Computed values

| formula | symmetry | system | method | result |
|---|---|---|---|---|
| Cu₂GeSiHI₃ | P3m1 | - | r²SCAN | calculated Kane energy of the transition across the least direct gap 1.19 eV |
| Cr₁₆O₂₃ | C2 | - | r²SCAN+U | magnetic moment 0.00 μB/atom |
| TaReO₆ | P1 | - | r²SCAN+rVV10 | bulk modulus 26 GPa |
| 3R-copper scandium oxide | - | - | r²SCAN+U | highest vibration at Γ, without the longitudinal shift 693 cm⁻¹; share of the strongest infrared line in the strength of all 71 %; strength of the strongest infrared line 2117 km/mol per formula unit; strength per volume of all the infrared lines 58.79 km/mol per Å³; frequency of the strongest infrared line 352 cm⁻¹ |
| Ba₂CuGa₃ | P6̄m2 | - | r²SCAN+rVV10 | shear modulus 18 GPa; Young's modulus 48 GPa |
| InTe₃ | Im3̄m | (100) facet | r²SCAN+rVV10 | work function 5.17 eV |
| ZnAl₂GeSb₄ | I4̄2m | temperature: 300 | r²SCAN+rVV10 | lattice thermal conductivity in its best direction at 300 K by the Boltzmann equation in r2SCAN 26.70 W/(m K); mean lattice thermal conductivity with one isotope of each element at 300 K by the Boltzmann equation in r2SCAN 27.05 W/(m K); share of the heat-carrying phonons' scattering that is by four-phonon collisions at 300 K by the Boltzmann equation in r2SCAN 15.1 %; free path beyond which half of the heat is carried at 300 K by the Boltzmann equation in r2SCAN 799.4 nm; lattice thermal conductivity along a at 300 K by the Boltzmann equation in r2SCAN 26.70 W/(m K); lattice thermal conductivity along b at 300 K by the Boltzmann equation in r2SCAN 26.70 W/(m K) |
| TlPbZrTaO₆ | Ama2 | - | HSE06 | magnetic moment 0.00 μB/atom |
| Ag3TaS4 | P-43m | - | r²SCAN | shear modulus 11 GPa; Young's modulus 28 GPa |
| NiAs-type IrSn | P63/mmc | - | r²SCAN | density 13.30 g/cm³; energy above competing phases -20 meV/atom; cohesive energy 5.45 eV/atom; states at Fermi level 0.37 per eV per atom |
| Zn2BiSb3 | P21/c | - | r²SCAN | density 6.11 g/cm³; cohesive energy 2.18 eV/atom |
| CrRu3B8 | Pmm2 | spin-orbit: if heavy | isotropic Eliashberg theory in r²SCAN | superconducting temperature by isotropic Eliashberg theory in r2SCAN, with any correction for spin-orbit coupling 0.0 K |